First-principles data

amorphous Al2O3 on bixbyite In2O3(001), Al atom (bonded to 5 O at 1.74 to 2.03 Å; 3.8 Å from the defect's centre; 1.4 Å into the amorphous Al2O3 from the interface) at an O vacancy with 2 N in place of 2 O beside it (charge +4; 0.9 Å into the amorphous Al2O3 from the interface) in a stack by HSE06 ΔSCF (remark: atoms' shifts narrowly missed their lab check; one small model of the interface; includes a wider rearrangement of the stack; atoms move off their sites; the frozen core made Al's shifts 12% off in test molecules) -> change in the same atom's Al 2p binding energy on introducing the defect 1.38 eV
reaction NiCp(NO)* → Ni(Cp)* + NO* on Ni-terminated δ-Ni2Si(100) (axes b < a < c) precovered with 13.4 Si per nm², in-plane cell area 1.05 nm² by r²SCAN+rVV10//rev-vdW-DF2 (remark: the same calculation in rev-vdW-DF2 missed its lab check on clean surfaces' barriers; an adsorbed state may be short-lived) -> activation energy (E$_a$) relative to the adsorbed reactant state 0.74 eV
hydroxylated monoclinic ZrO$_2$($\bar{1}$11), with 2.3 terminal OH, 2.3 bridging OH and 2.3 H$_2$O per nm², reaction O-H* + WF6 → O-WF5* + HF (first ligand exchange), in-plane supercell area of 1.33 nm² by HSE06-D3(BJ)//r²SCAN+rVV10 (remark: not checked against measurements) -> reactant adsorption energy (negative if bound) -1.86 eV, reaction energy with reactants and products at infinite separation -1.59 eV, final-state energy with the by-product desorbed, referenced to the isolated reactants (best site found) -1.73 eV, pre-desorption reaction energy E$_{rxn}$ (vs. separated reactants) -2.15 eV, ΔE for desorption of the volatile product 0.56 eV
4H-SiC, C$_{i}$-Ti$_{Si}$ pair, 4H polytype, charge -1, spin 1/2, on the quasi-cubic site of Si, about Cs symmetry, nucleus: Si with 4 C at 1.84 to 1.91 Å, 4.39 Å from the atom with the most spin, mean of 2 alike by DD-PBE0 on HSE06 geometries (remark: the isotropic part lacks core polarization) -> isotropic HFCC of ²⁹Si -15.9 MHz, ²⁹Si dipolar hyperfine coupling T (A∥ = a$_{iso}$ + 2T) -1.10 MHz
layered hexagonal GaN co-doped with 16.7 cat% Zn and 16.7 cat% Si, held flat, pinned to the wurtzite polymorph's (0001) surface mesh, biaxial in-plane strain of 0%, cation disorder from a single Ga$_{32}$Zn$_8$Si$_8$N$_{48}$ SQS by HSE06 on r²SCAN+rVV10 geometries (remark: this method missed its lab check) -> calculated E$_{gap}$ (counting any defect levels) 2.71 eV
tungsten atom replacing selenium in a free-standing 2H-MoSe$_2$ monolayer by HSE06 (remark: such sites, shapes and spins missed their lab check) -> total magnetic moment (spin only) in charge state 0 0.0 Bohr magnetons, shortest W–Mo interatomic distance at charge 0 2.40 Å, Bader charge of the W atom in charge state 0 0.56 e, total magnetic moment (spin only) in charge state -1 1 Bohr magnetons, shortest W–Mo interatomic distance at charge -1 2.41 Å, Bader charge of the W atom in charge state -1 0.45 e
gas-phase ligand exchange Ir(acac)(CO)$_2$ + TiCl$_4$ → IrCl(CO)$_2$ + Ti(acac)Cl$_3$, acac: acetylacetonate by ωB97X-D3(BJ) -> ΔS of reaction at 1 bar and 298 K 32.7 J/(mol K), zero-point energy correction to the reaction enthalpy -3.5 kJ mol⁻¹
the gas-phase dissociative ionization e⁻ + GeMe3(OMe) → GeMe2(OMe)⁺ + CH3 + 2 e⁻ by CCSD(T)//ωB97X-D3(BJ) (remark: not checked against measurements) -> thermodynamic threshold (T = 0 K) 9.78 eV
EtOH adsorbed on bare amorphous HfO2, non-dissociative adsorption, θ = 0.84 nm⁻² by rev-vdW-DF2//r²SCAN+rVV10 (remark: not checked against measurements; one small patch, and a learned potential made the glass; at best metastable, as a reacted form is lower in r2SCAN+rVV10) -> adsorption energy E$_{ads}$ (negative = exothermic) -1.77 eV
amorphous In-Ga-Zn oxide (In:Ga:Zn = 3:1:1), O atom (bonded to 2 In and 2 Zn; 3.93 Å from the defect) at an O vacancy holding one H (charge +1; as H on metal; the missing O was bonded to 2 In and 2 Zn; nearest metals Zn at 1.7 Å, Zn at 1.8 Å, In at 2.5 Å, In at 2.7 Å and Zn at 3.6 Å) by r²SCAN (remark: such values missed their lab check; a learned potential made the glass) -> ¹⁷O NMR quadrupolar coupling parameter C_Q 2.77 MHz, electric field gradient asymmetry parameter 0.22
amorphous InGaZnO4, O atom (neighbours Ga at 1.87 Å (which has 4 O), In at 2.09 Å (6 O), In at 2.22 Å (6 O)), defect-free, quenched sample 8, 1 eV broadening, energy scale calibrated to ZnO's measured peak by LAK with a full core hole on r²SCAN geometries (remark: not checked against measurements; a learned potential made the glass) -> maximum cross-section σ$_{max}$ of the 1st of 3 O K-edge absorption peaks 0.73 Mb, O K-edge XANES peak height (absolute cross section, 2nd of 3 peaks) 1.01 Mb, O K-edge XANES intensity at the top of peak 3 of 3 (as a cross section) 0.41 Mb
pristine Cu$_2$O(111), surface Cu atom (bonded to H and O, and to Si of the adsorbate; 0.6 Å below the adsorbate-free surface's top heavy atom) beside reacted SiH4 (split into SiH3 (on Cu and O) and H (on Cu)), at a coverage of 0.81/nm² by PBEsol ΔSCF on r²SCAN+rVV10 geometries (remark: its lab check passed, but had no case like this; another termination may be more stable; the surface is metastable, as it has a lower form; includes a rearrangement of the slab; other products may be lower; less sure for a transition metal in a compound) -> E$_B$(Cu 2p3/2) − E$_B$(substrate Cu 2p3/2) 0.69 eV
gas-phase protolysis of the Rh–Cp bond in Rh(CH2CHCHCH2)Cp by CH$_3$OH, giving Rh(CH$_2$CHCHCH$_2$)(CH$_3$O) + CpH by transition-state theory with Eckart tunneling on PBE0-D3(BJ)//ωB97X-D3(BJ) (remark: the same calculation in ωB97M-V missed its lab check on rates) -> log10 of the high-pressure-limit rate constant (cm³ molecule⁻¹ s⁻¹) at 100 °C -33.1, log10 of the high-pressure-limit rate constant (cm³ molecule⁻¹ s⁻¹) at 200 °C -28.5, log10 of the high-pressure-limit rate constant (cm³ molecule⁻¹ s⁻¹) at 300 °C -26.0, log10 of the high-pressure-limit rate constant (cm³ molecule⁻¹ s⁻¹) at 400 °C -24.2
trimethylsilyl-passivated SiO$_2$ (101) surface (α-cristobalite model) with 2.4 ≡Si-O-SiMe3 and 2.4 OH per nm², etch step (*O)Si(CH3)3 + HF(g) + HF(g) → (*O)SiF(CH3)2 + CH4(g) + HF(g) (HF replacing CH3, with a second HF as the proton's relay), surface area of 1.63 nm² per cell by RPBE//r²SCAN+rVV10 (remark: not checked against measurements) -> coadsorption energy of the two molecules before reaction (negative = bound) -0.53 eV, ΔE (separated reactants → separated products) -1.89 eV, energy of the separated products relative to the separated reactants, at the most favourable site found -2.22 eV, energy of the adsorbed product state with respect to the separated reactants -1.69 eV
a-Ga-Zn-O (cation ratio Ga:Zn = 2:1), O atom (neighbours Ga at 1.86 Å (which has 4 O), Ga at 1.92 Å (5 O), Zn at 1.97 Å (5 O), Zn at 2.16 Å (3 O); 3.04 Å from the defect) at an O vacancy with one H 2.0 Å away (charge -1; as H on metal; the missing O was bonded to 2 Ga and 2 Zn; the metals nearest to the vacant site are Ga at 1.5 Å, Zn at 1.6 Å, Ga at 2.0 Å, Zn at 2.7 Å and Zn at 2.8 Å) by r²SCAN (remark: such values missed their lab check; a learned potential made the glass; metals trap two of the electrons; the sign means little, as η is near 1) -> ¹⁷O NMR quadrupolar coupling parameter C_Q 2.28 MHz, electric field gradient asymmetry parameter 0.96
Bi interstitial in a-Ir$_{45}$Ta$_{55}$, largest-void insertion with ionic relaxation, mean of the per-site values by r²SCAN (remark: not checked against measurements; a learned potential made the glass) -> E$_{sol}$ (ref. bulk Bi) 2.37 eV, E$_{sol}$(TS) of the lowest-barrier hop, ref. bulk Bi 4.00 eV
O vacancy with 2 F atoms added near the interface between amorphous Al$_2$O$_3$ and β-Ga$_2$O$_3$($\bar{2}$01), 1.1 Å deep in a-Al$_2$O$_3$, measured from interface 1 by r²SCAN (remark: one site in one model; a lower structure may be missing; not checked against measurements) -> binding energy (positive if bound) relative to 2 separate atoms of interstitial F 5.2 Å into the amorphous Al2O3 (Fermi level at the VBM of β-Ga2O3) 4.88 eV
a-Ga-Zn-O (cation ratio Ga:Zn = 5:1), O atom (bonded to 3 Ga at 1.86 to 1.90 Å), pristine, quenched model 5 by HSE06 on r²SCAN geometries (remark: such values missed their lab check; a learned potential made the glass) -> ¹⁷O NMR quadrupolar coupling parameter C_Q 6.38 MHz
antipolar orthorhombic (Pbca) ZrO2 with Sr on 3.12% of the cation sites and W on 3.12% of the cation sites, stress-free, one quasi-random Zr30SrWO64 cell by PBEsol (remark: not checked against measurements) -> smallest of the three pseudocubic lattice parameters 5.034 Å, intermediate pseudocubic lattice constant 5.084 Å, maximum pseudocubic lattice parameter 5.254 Å
cubic RuSi (ruthenium silicide) [Pm$\bar{3}$m], vacancy-assisted Pt migration, substituting for Si, as a complex with a vacant Si site by RPBE on r²SCAN geometries (remark: not checked against measurements; an upper bound; activation energies built on it missed their lab check) -> activation energy for migration in three dimensions 2.36 eV, highest saddle-point energy for solute jumps, relative to the most stable solute–vacancy pair 1.39 eV
amorphous CaMgSi2O6, reaction Mg-O + NH3 → Mg-NH2 + H-O of one molecule with one Mg-O bond, at one 1.96 Å bond picked as typical, with the attacked Mg bonded to 4 O, and the leaving O to 1 Si, 1 Mg and 1 Ca at angles of 104° and 127° to the bond by PBE0-D3(BJ) on r²SCAN+rVV10 geometries (remark: the same calculation in r2SCAN+rVV10 missed its lab check on reaction energies; a learned potential made the glass; other bonds change too; the search is unsure in glasses with a metal; the attacked bond doesn't fully break) -> Δ$_r$E relative to the infinitely separated molecule and glass, negative if exoergic 1.46 eV
Si(111) surface with each topmost Si atom bonded to one H atom, etch step (*Si)3SiI + HI(g) → (*Si)2SiI2 + *SiH (HI breaking the Si-Si back bond), simulation cell of 1.15 nm² by r²SCAN+rVV10 -> dipole change Δμ per cell along the outward surface normal (adsorbed-product state minus starting surface) -0.07 e Å
aqueous Si(OH)$_2$F-OSiH$_3$ + H$_3$PO$_4$ reaction (Si–O cleavage, SiO$_2$ cluster model), 4 additional explicit water molecules, 1 M etchant, associative mechanism by r²SCAN-D4/SMD//B3LYP-D4 (remark: this method missed its lab check; the change with temperature is unreliable) -> log10(k$_{Eyring}$/s⁻¹) per bond at 80 °C with 1 mol/L etchant 2.8, log10(k$_{Eyring}$/s⁻¹) per bond at 160 °C with 1 mol/L etchant 2.7
a single P adatom on Pt(111) by r²SCAN+rVV10 (remark: this method missed its lab check on barriers; the program warned about an electronic state) -> minimum activation energy for surface diffusion by hopping 0.568 eV
wurtzite AlN [P6$_3$mc], Y$_{Al}$-Mg$_{Al}$ pair, charge +1, spin 1, about C1 symmetry, nucleus: N with 3 Al at 1.90 to 1.94 Å and 1 Mg at 2.11 Å, 3.09 Å from the atom with the most spin by r²SCAN on HSE06 geometries -> ¹⁴N nuclear quadrupole coupling constant 4.46 MHz, net spin within the atom's Voronoi cell 0.589 electrons
non-polar orthorhombic (Pbcn) Hf0.75Zr0.25O2 with Ga on 12.5% of the cation sites and compensating vacancies on 3.12% of the O sites, stress-free, one quasi-random Hf21Zr7Ga4O62 cell by r²SCAN (remark: not checked against measurements) -> energy relative to the polar o-phase (Pca2_1) 29.4 meV per formula unit
initially bare Al(111), then modified (added Cl: 14.5 per nm²), recoil ejection of AlCl from the surface, kick along the outward normal to the group fragment of 1 Al and 1 Cl as a whole with ligands that it shared with its neighbours, which has 8 Al-Al and 1 Cl-Al bonds to the surface and whose Al lies 5.68 Å below the highest atom, 0.83 nm² cell at 0 K, one trajectory after a recoil of 11.31 eV, the departing fragment being the kicked atoms with any ligands that hung on them, less any that have broken away by r²SCAN molecular dynamics -> KE_⊥ of the departing fragment at 114.27 fs 0.46 eV, KE_⊥ of the departing fragment at 183.5 fs 0.15 eV, KE_⊥ of the departing fragment at 231.84 fs 0.69 eV, KE_⊥ of the departing fragment at 266.79 fs 0.48 eV, KE_⊥ of the departing fragment at 305.74 fs 0.60 eV, KE_⊥ of the departing fragment at 344.7 fs 0.66 eV
wurtzite ZnO, vanadium substitutional on Zn, charge +1, spin 1, about C3v symmetry, nucleus: O with 1 V at 1.92 Å and 3 Zn at 2.02 Å, 1.92 Å from the atom with the most spin by DD-PBE0 on HSE06 geometries -> isotropic hyperfine interaction with the oxygen-17 nucleus 2.55 MHz, anisotropic ¹⁷O hyperfine coupling constant b (A∥ = a + 2b) 2.10 MHz, oxygen-17 quadrupole coupling constant (QCC) 0.08 MHz, net spin within the atom's Voronoi cell 0.035 electrons
a-Ga-Zn-O (cation ratio Ga:Zn = 1:5), Zn atom (with a share of the trapped electrons; neighbours O at 1.90 and 1.94 Å; nearest metal Ga at 2.42 Å; 1.59 Å from the defect) at an O vacancy (charge 0; the missing O was bonded to 1 Ga and 3 Zn; nearest metals Zn at 1.6 Å, Ga at 1.6 Å, Zn at 2.4 Å, Zn at 2.4 Å and Ga at 3.2 Å) by r²SCAN (remark: not checked against measurements; a learned potential made the glass; with the core hole its sign may differ) -> initial-state ΔBE(Zn 1s) vs. the Zn mean in the defect-free film 1.00 eV, initial-state Zn 1s core-level shift (CLS) from the same atom's binding energy in the pristine structure 0.59 eV
WSi$_2$ (tungsten silicide), [001]-oriented step edge on the (110) face, C11b, unreconstructed, monolayer-high step from a (320) stepped surface, terraces 11.3 Å across by r²SCAN+rVV10 on rescaled PBEsol geometries (remark: such dipoles came out smaller than the few measured ones) -> step dipole per period along the edge (positive values lower the work function) -0.571 D
SiH2(NEt2)2 adsorbed on bare β-Ga2O3(010), coverage 0.49 per nm², reacted: split into SiC8H21N2 (on Ga and O) and H (on Ga), 1 Si-H bond opened by RPBE-D3//r²SCAN+rVV10 (remark: not checked against measurements; the surface is metastable, as it has a lower form; other products may be lower) -> reactive adsorption energy from the gas (negative if exothermic) -3.21 eV
additional N atom in a-Ti$_{35}$Si$_{22}$N$_{43}$, mean of per-cell values, equilibrium occupation probability of 0.5 for the minimum-energy site, ideal gaseous N$_2$ by RPBE on rescaled r²SCAN geometries (remark: not checked against measurements; a most stable site has a host atom moved to another place, and a lower one may have been missed; a learned potential made the glass) -> log10 of the gas pressure in bar at 25 °C -37.1, log10 of the gas pressure in bar at 100 °C -27.8, log10 of the gas pressure in bar at 400 °C -11.3